Calculations on the gas-phase reaction GeCl3(hmds) → GeCl3 + hmds (hmds: bis(trimethylsilyl)amido) with ωB97M-V//PBE0-D3(BJ) (remark: not checked against measurements) yield a BDE_298 of 368.2 kJ/mol, a reaction free energy at 298 K and 1 bar of 301 kJ/mol, a reaction free energy at 500 K and 1 bar of 255 kJ/mol and a reaction free energy at 700 K and 1 bar of 210 kJ/mol.
With ωB97M(2)//PBE0-D3(BJ), we obtain for the gas-phase reaction BMe2(NHiPr) → BMe2 + NHiPr (remark: not checked against measurements) a BDE_298 of 555.5 kJ/mol.
With ωB97M-V//PBE0-D3(BJ), we obtain for the gas-phase reaction Si(OMe)3(OAc) → Si(OMe)3 + OAc (remark: not checked against measurements) a BDE_298 of 541.0 kJ/mol, a reaction free energy at 298 K and 1 bar of 483 kJ/mol, a reaction free energy at 500 K and 1 bar of 443 kJ/mol and a reaction free energy at 700 K and 1 bar of 404 kJ/mol.
Calculations on the gas-phase reaction B(NH2)2(NMe2) → B(NH2)(NMe2) + NH2 with PBE0-D3(BJ) (remark: not checked against measurements) yield a BDE_298 of 498.8 kJ/mol and a reaction entropy at 298 K and 1 bar of 169 J/(mol K).
With r²SCAN-D4//PBE0-D3(BJ), we obtain for the gas-phase reaction SiH2(NMe2)2 → SiH2(NMe2) + NMe2 (remark: not checked against measurements) a BDE_298 of 350.3 kJ/mol.
With ωB97M-V//PBE0-D3(BJ), we obtain for the gas-phase reaction Zr(OMe)4(OMe2) → Zr(OMe)4 + Me2O (remark: not checked against measurements) a BDE_298 of 45.7 kJ/mol, a reaction free energy at 298 K and 1 bar of 4 kJ/mol, a reaction free energy at 500 K and 1 bar of -25 kJ/mol and a reaction free energy at 700 K and 1 bar of -53 kJ/mol.
Calculations on the gas-phase reaction BH(NMe2)2 → B(NMe2)2 + H with ωB97M-V//PBE0-D3(BJ) (remark: not checked against measurements) yield a BDE_298 of 449.1 kJ/mol, a reaction free energy at 298 K and 1 bar of 413 kJ/mol, a reaction free energy at 500 K and 1 bar of 387 kJ/mol and a reaction free energy at 700 K and 1 bar of 361 kJ/mol.
Calculations on the gas-phase reaction Zn(iPr)Cl → ZnCl + iPr with CCSD(T)//PBE0-D3(BJ) (remark: the same calculation in ωB97M-V missed its lab check) yield a BDE_298 of 289.7 kJ/mol.
Calculations on the gas-phase reaction PbMe4 → PbMe3 + Me with CCSD(T)//PBE0-D3(BJ) yield a BDE_298 of 240.0 kJ/mol.
Calculations on the gas-phase reaction ZnH(OtBu) → Zn(OtBu) + H with CCSD(T)//PBE0-D3(BJ) yield a BDE_298 of 346.0 kJ/mol.
With CCSD(T)//PBE0-D3(BJ), we obtain for the gas-phase reaction BF3(SMe2) → BF3 + Me2S a BDE_298 of 35.7 kJ/mol.
Calculations on the gas-phase reaction MoF5(NEt2) → MoF5 + NEt2 with ωB97M(2)//PBE0-D3(BJ) (remark: not checked against measurements) yield a BDE_298 of 220.4 kJ/mol.
Calculations on the gas-phase reaction WCl3(NMe2)3 → WCl2(NMe2)3 + Cl with ωB97M-V//PBE0-D3(BJ) (remark: the functionals disagree widely) yield a BDE_298 of 256.4 kJ/mol, a reaction free energy at 298 K and 1 bar of 214 kJ/mol, a reaction free energy at 500 K and 1 bar of 185 kJ/mol and a reaction free energy at 700 K and 1 bar of 157 kJ/mol.
With ωB97M(2)//PBE0-D3(BJ), we obtain for the gas-phase reaction SiPhCl3 → SiCl3 + Ph (remark: not checked against measurements) a BDE_298 of 438.0 kJ/mol.
With ωB97M(2)//PBE0-D3(BJ), we obtain for the gas-phase reaction Mo(CO)5 → Mo(CO)4 + CO (remark: this method missed its lab check) a BDE_298 of 157.4 kJ/mol.
With PBE0-D3(BJ), we obtain for the gas-phase reaction HfCl2(OiPr)2 → HfCl2(OiPr) + OiPr (remark: not checked against measurements) a BDE_298 of 495.1 kJ/mol and a reaction entropy at 298 K and 1 bar of 186 J/(mol K).
With ωB97M(2)//PBE0-D3(BJ), we obtain for the gas-phase reaction SbCl2(OMe) → SbCl2 + OMe (remark: not checked against measurements) a BDE_298 of 311.5 kJ/mol.
With CCSD(T)//PBE0-D3(BJ), we obtain for the gas-phase reaction ZnMe2(NH2Me) → ZnMe2 + MeNH2 (remark: not checked against measurements) a BDE_298 of 37.9 kJ/mol.
With PBE0-D3(BJ), we obtain for the gas-phase reaction ZrCl(OMe)3 → ZrCl(OMe)2 + OMe (remark: not checked against measurements) a BDE_298 of 454.1 kJ/mol and a reaction entropy at 298 K and 1 bar of 188 J/(mol K).
Calculations on the gas-phase reaction RuCpMe(CO)2 → RuMe(CO)2 + Cp with ωB97M(2)//PBE0-D3(BJ) (remark: not checked against measurements; far from the other functionals) yield a BDE_298 of 466.8 kJ/mol.
With CCSD(T)//PBE0-D3(BJ), we obtain for the gas-phase reaction AuMe3(N2) → AuMe3 + N2 a BDE_298 of 26.0 kJ/mol.
With CCSD(T)//PBE0-D3(BJ), we obtain for the gas-phase reaction Ti(OMe)3(OEt) → Ti(OMe)2(OEt) + OMe (remark: not checked against measurements) a BDE_298 of 398.7 kJ/mol.
With CCSD(T)//PBE0-D3(BJ), we obtain for the gas-phase reaction Ti(NCO)(OMe)3 → Ti(OMe)3 + NCO (remark: not checked against measurements) a BDE_298 of 430.4 kJ/mol.
Calculations on the gas-phase reaction Mo(C2H4)(CO)5 → Mo(C2H4)(CO)4 + CO with r²SCAN-D4//PBE0-D3(BJ) (remark: this method missed its lab check) yield a BDE_298 of 153.5 kJ/mol.